Q: What does r2SCAN with half a core hole give for an O atom (neighbours Ga at 1.90 Å (which has 4 O), In at 2.13 Å (5 O), In at 2.14 Å (5 O); 2.67 Å from the defect) at an O vacancy (charge 0; the missing O was bonded to 1 In, 1 Ga and 1 Zn; nearest metals In at 1.8 Å, Zn at 1.9 Å, Ga at 2.3 Å, In at 2.9 Å and In at 3.5 Å) in amorphous InGaZnO4 (broadening = 1 eV, energy calibrated to expt. ZnO peak) (remark: not checked against measurements; a learned potential made the glass)?
A: The peak cross-section of the O K-edge absorption (1st of 4 peaks) is 1.34 Mb, the peak cross-section of the O K-edge absorption (2nd of 4 peaks) is 0.88 Mb, the peak cross-section of the O K-edge absorption (3rd of 4 peaks) is 0.61 Mb and the peak cross-section of the O K-edge absorption (4th of 4 peaks) is 0.53 Mb.

Q: What does LAK with a full core hole on r2SCAN geometries give for an O atom (neighbours Zn at 1.97 Å (which has 4 O), In at 2.09 Å (5 O), In at 2.20 Å (6 O), In at 2.20 Å (6 O)) in amorphous In-Ga-Zn-O (In:Ga:Zn = 10:1:1) (quenched structure 2, no defects, broadening of 1 eV, energy axis shifted so the ZnO peak matches experiment) (remark: not checked against measurements; a learned potential made the glass)?
A: The peak cross-section of the O K-edge absorption (1st of 2 peaks) is 1.20 Mb and the peak cross-section of the O K-edge absorption (2nd of 2 peaks) is 0.74 Mb.

Task: estimate the r2SCAN with a full core hole result for an O atom (neighbours Ga at 1.85 Å (which has 4 O), Ga at 1.93 Å (4 O), Ga at 2.05 Å (5 O)) in amorphous In-Ga-Zn-O (In:Ga:Zn = 1:3:2) (quenched structure 2, no defects, broadening of 1 eV, energy axis shifted so the ZnO peak matches experiment) (remark: not checked against measurements; a learned potential made the glass).
Answer: peak cross-section of the O K-edge absorption (1st of 3 peaks) 1.40 Mb, peak cross-section of the O K-edge absorption (2nd of 3 peaks) 1.04 Mb and peak cross-section of the O K-edge absorption (3rd of 3 peaks) 0.43 Mb

Task: estimate the r2SCAN with half a core hole result for an O atom (neighbours Ga at 1.91 Å (which has 5 O), Zn at 2.08 Å (4 O), Zn at 2.09 Å (4 O), In at 2.21 Å (6 O); 2.25 Å from the defect) at an O vacancy (charge +2; the missing O was bonded to 1 In, 1 Ga and 2 Zn; nearest metals Zn at 1.7 Å, In at 2.3 Å, Ga at 2.5 Å, Zn at 3.1 Å and Zn at 3.3 Å) in amorphous In-Ga-Zn-O (In:Ga:Zn = 1:1:2) (broadening = 1 eV, energy calibrated to expt. ZnO peak) (remark: not checked against measurements; a learned potential made the glass; includes a lasting rearrangement of the glass).
Answer: peak cross-section of the O K-edge absorption (1st of 3 peaks) 0.88 Mb, peak cross-section of the O K-edge absorption (2nd of 3 peaks) 1.31 Mb and peak cross-section of the O K-edge absorption (3rd of 3 peaks) 0.50 Mb

Task: estimate the r2SCAN with a full core hole result for an O atom (of a hydroxyl; neighbours In at 2.18 Å (which has 6 O), Zn at 2.20 Å (6 O), In at 2.25 Å (6 O); H at 0.978 Å; 0.98 Å from the defect) at interstitial H (charge +1; as a hydroxyl; nearest metals In at 2.6 Å, Zn at 2.6 Å, In at 2.6 Å, In at 2.6 Å and In at 2.7 Å) in amorphous In-Ga-Zn-O (In:Ga:Zn = 5:1:3) (broadening = 1 eV, energy calibrated to expt. ZnO peak) (remark: not checked against measurements; a learned potential made the glass).
Answer: peak cross-section of the O K-edge absorption (1st of 3 peaks) 1.30 Mb, peak cross-section of the O K-edge absorption (2nd of 3 peaks) 0.86 Mb and peak cross-section of the O K-edge absorption (3rd of 3 peaks) 0.40 Mb

Q: What does LAK with a full core hole on r2SCAN geometries give for an O atom (neighbours In at 2.02 Å (which has 5 O), In at 2.06 Å (6 O), In at 2.16 Å (5 O)) in amorphous In-Zn-O with In:Zn = 1:1 (quenched structure 1, no defects, broadening of 1 eV, energy axis shifted so the ZnO peak matches experiment) (remark: not checked against measurements; a learned potential made the glass)?
A: The peak cross-section of the O K-edge absorption (1st of 3 peaks) is 0.97 Mb, the peak cross-section of the O K-edge absorption (2nd of 3 peaks) is 0.70 Mb and the peak cross-section of the O K-edge absorption (3rd of 3 peaks) is 0.32 Mb.

Task: estimate the r2SCAN with a full core hole result for an O atom (of a hydroxyl; neighbours Zn at 2.01 Å (which has 4 O), Zn at 2.12 Å (4 O), In at 2.14 Å (5 O); H at 1.011 Å; 1.01 Å from the defect) at interstitial H (charge +1; as a hydroxyl; nearest metals Zn at 2.3 Å, Zn at 2.4 Å, Zn at 2.4 Å, In at 2.5 Å and Zn at 2.6 Å) in amorphous In-Ga-Zn-O (In:Ga:Zn = 1:1:4) (broadening = 1 eV, energy calibrated to expt. ZnO peak) (remark: not checked against measurements; a learned potential made the glass; includes a lasting rearrangement of the glass).
Answer: peak cross-section of the O K-edge absorption (1st of 2 peaks) 1.60 Mb and peak cross-section of the O K-edge absorption (2nd of 2 peaks) 0.46 Mb

Task: estimate the r2SCAN with a full core hole result for an O atom (neighbours Zn at 1.95 Å (which has 4 O), Zn at 1.96 Å (4 O), Zn at 2.05 Å (4 O), In at 2.23 Å (6 O); 2.9 Å from the defect) at an O vacancy (charge +2; the missing O was bonded to 2 In and 2 Zn; nearest metals In at 2.0 Å, Zn at 2.3 Å, Zn at 2.3 Å, In at 3.0 Å and Zn at 3.4 Å) in amorphous In-Ga-Zn oxide (In:Ga:Zn = 3:1:1) (1 eV broadening, energy scale calibrated to ZnO's measured peak) (remark: not checked against measurements; a learned potential made the glass; includes a lasting rearrangement of the glass).
Answer: peak cross-section of the O K-edge absorption (1st of 4 peaks) 1.36 Mb, peak cross-section of the O K-edge absorption (2nd of 4 peaks) 0.78 Mb, peak cross-section of the O K-edge absorption (3rd of 4 peaks) 0.41 Mb and peak cross-section of the O K-edge absorption (4th of 4 peaks) 0.49 Mb